Relaxed structures from a DFT study of Ni at the Σ5 (310)[001] symmetric tilt grain boundary in fcc Al

They can include metastable forms and reference structures, such as a clean host or a free molecule. Learned potentials proposed many of the starting structures, and made any amorphous part.

A bicrystal and its third vector (Al176Ni), relaxed in r2SCAN:
177
Lattice="7.9893 6.3161 0.0003 -7.9893 6.3161 0.0003 -0.0001 0.0013 28.5966" pbc="T T T"
Al -0.989 0.89 0
Al -2.989 2.94 0.001
Al 1.01 2.943 0.001
Al -4.98 7.206 0.001
Al -0.986 7.197 0
Al 3.006 7.196 0
Al -2.981 9.256 0.001
Al 1.01 9.259 0.001
Al -2.985 5.42 1.284
Al 1.01 5.419 1.285
Al 5.004 5.42 1.284
Al 1.01 11.738 1.285
Al -0.987 3.476 1.782
Al 3.007 3.476 1.783
Al -0.987 9.795 1.785
Al 3.007 9.795 1.785
Al 1.01 1.581 2.366
Al -2.985 7.897 2.366
Al 1.01 7.898 2.364
Al 5.005 7.897 2.366
Al -4.982 6.031 3.027
Al -0.988 6.032 3.024
Al 3.007 6.032 3.025
Al 7.001 6.031 3.027
Al -2.985 4.099 3.707
Al 1.01 4.098 3.709
Al 5.004 4.099 3.707
Al 1.01 10.412 3.71
Al -0.987 2.214 4.281
Al -4.983 8.53 4.281
Al -0.989 8.53 4.279
Al 3.008 8.53 4.279
Al -6.98 6.639 4.922
Al -2.985 6.639 4.931
Al 1.01 6.644 4.922
Al 5.004 6.639 4.931
Al -4.981 4.744 5.554
Al -0.989 4.745 5.553
Al 3.008 4.745 5.554
Al -0.989 11.06 5.554
Al -2.987 2.843 6.193
Al 1.01 2.843 6.196
Al -2.984 9.159 6.193
Al 1.009 9.157 6.2
Al -0.988 0.943 6.81
Al -4.982 7.259 6.81
Al -0.988 7.26 6.817
Al 3.007 7.26 6.817
Al 1.009 5.372 7.444
Al 1.009 11.681 7.449
Al -2.982 5.362 7.464
Al 5.001 5.362 7.464
Al -0.993 3.468 8.076
Al 3.012 3.468 8.076
Al -0.992 9.782 8.084
Al 3.011 9.782 8.084
Al 1.009 1.561 8.706
Al -2.982 7.882 8.714
Al 1.009 7.882 8.729
Al 5.001 7.882 8.714
Al -4.979 5.976 9.332
Al -0.989 5.988 9.349
Al 3.007 5.988 9.349
Al 6.998 5.976 9.332
Al 1.009 4.123 9.946
Al -2.975 4.089 10.021
Al 4.994 4.089 10.021
Al 1.009 10.401 9.986
Al -0.998 2.197 10.552
Al -4.973 8.513 10.552
Al -0.998 8.529 10.582
Al 3.017 8.529 10.582
Al -6.98 6.574 11.221
Al -2.979 6.601 11.238
Al 4.997 6.601 11.238
Al 1.009 6.605 11.261
Al -4.983 4.728 11.91
Al -0.986 4.737 11.932
Al 3.004 4.737 11.932
Al -0.988 11.044 11.91
Al 1.009 2.862 12.33
Al 1.009 9.153 12.503
Al -2.947 2.845 12.562
Al -3.024 9.161 12.562
Al -0.997 0.873 12.989
Al -4.975 7.189 12.989
Al -1.002 7.223 13.008
Al 3.02 7.223 13.008
Ni 1.009 1.525 14.299
Al -0.841 3.364 14.298
Al 2.859 3.364 14.299
Al -3.002 5.448 14.3
Al 5.021 5.449 14.3
Al 1.009 5.551 14.306
Al -0.984 9.701 14.299
Al 3.002 9.701 14.299
Al 1.009 11.681 14.3
Al -0.997 0.875 15.609
Al -4.974 7.191 15.609
Al -1.004 7.226 15.591
Al 3.022 7.226 15.591
Al -2.946 2.848 16.036
Al -3.025 9.164 16.036
Al 1.009 9.155 16.096
Al 1.009 2.864 16.267
Al -4.983 4.73 16.687
Al -0.986 4.74 16.665
Al 3.004 4.74 16.665
Al -0.988 11.046 16.687
Al 1.009 6.607 17.335
Al -6.98 6.576 17.377
Al -2.979 6.603 17.36
Al 4.997 6.603 17.36
Al -0.998 2.2 18.046
Al -4.973 8.516 18.047
Al -0.999 8.532 18.016
Al 3.017 8.532 18.016
Al -2.975 4.091 18.577
Al 4.993 4.091 18.577
Al 1.009 10.403 18.612
Al 1.009 4.126 18.652
Al -0.989 5.991 19.248
Al 3.007 5.991 19.248
Al -4.98 5.978 19.265
Al 6.998 5.978 19.265
Al 1.009 1.564 19.893
Al -2.983 7.884 19.884
Al 1.009 7.884 19.868
Al 5.001 7.884 19.884
Al -0.993 3.471 20.522
Al 3.012 3.47 20.522
Al -0.992 9.784 20.514
Al 3.011 9.784 20.514
Al -2.982 5.365 21.134
Al 5.001 5.365 21.134
Al 1.009 11.683 21.149
Al 1.009 5.374 21.154
Al -0.988 0.945 21.788
Al -4.982 7.261 21.788
Al -0.988 7.262 21.78
Al 3.007 7.263 21.78
Al -2.987 2.846 22.405
Al 1.01 2.846 22.402
Al -2.984 9.162 22.405
Al 1.01 9.159 22.398
Al -4.981 4.746 23.043
Al -0.989 4.747 23.044
Al 3.008 4.747 23.044
Al -0.989 11.062 23.044
Al -6.98 6.641 23.676
Al -2.984 6.641 23.667
Al 1.01 6.647 23.675
Al 5.004 6.641 23.667
Al -0.987 2.216 24.317
Al -4.983 8.532 24.317
Al -0.989 8.532 24.319
Al 3.008 8.532 24.319
Al -2.985 4.101 24.891
Al 1.01 4.101 24.889
Al 5.004 4.101 24.891
Al 1.01 10.415 24.887
Al -4.982 6.034 25.571
Al -0.988 6.034 25.573
Al 3.007 6.034 25.573
Al 7.001 6.034 25.571
Al 1.01 1.583 26.232
Al -2.985 7.899 26.233
Al 1.01 7.9 26.234
Al 5.005 7.899 26.233
Al -0.987 3.478 26.815
Al 3.007 3.478 26.816
Al -0.987 9.797 26.813
Al 3.007 9.797 26.812
Al -2.985 5.422 27.313
Al 1.01 5.421 27.313
Al 5.004 5.422 27.313
Al 1.01 11.74 27.313

A bicrystal and its third vector (Al44Ni), relaxed in r2SCAN:
45
Lattice="3.9947 0 0.0002 0 6.3161 -0.0006 0.0018 -0.0029 28.7345" pbc="T T T"
Al 3.002 0.883 0.017
Al 1.005 2.948 -0.002
Al 1.005 5.416 1.282
Al 3.002 3.47 1.777
Al 1.005 1.581 2.359
Al 3.002 6.031 3.018
Al 1.005 4.092 3.699
Al 3.003 2.21 4.277
Al 1.005 0.319 4.921
Al 3.002 4.735 5.54
Al 1.005 2.84 6.189
Al 3.003 0.932 6.807
Al 1.005 5.354 7.447
Al 3.003 3.451 8.084
Al 1.005 1.557 8.71
Al 3.003 5.964 9.324
Al 1.006 4.091 9.986
Al 3.003 2.184 10.576
Al 1.006 0.273 11.224
Al 3.003 4.737 11.956
Al 1.006 2.901 12.446
Al 3.003 0.878 13.032
Ni 1.006 1.517 14.366
Al 3.003 3.323 14.358
Al 1.006 5.401 14.481
Al 3.003 0.906 15.712
Al 1.006 2.912 16.283
Al 3.003 4.746 16.77
Al 1.006 0.275 17.512
Al 3.004 2.193 18.157
Al 1.007 4.095 18.753
Al 3.004 5.969 19.405
Al 1.007 1.562 20.023
Al 3.004 3.46 20.651
Al 1.007 5.363 21.289
Al 3.004 0.941 21.927
Al 1.007 2.844 22.546
Al 3.004 4.74 23.192
Al 1.007 0.323 23.811
Al 3.004 2.215 24.455
Al 1.007 4.099 25.035
Al 3.004 6.036 25.717
Al 1.007 1.585 26.371
Al 3.005 3.476 26.955
Al 1.008 5.422 27.455
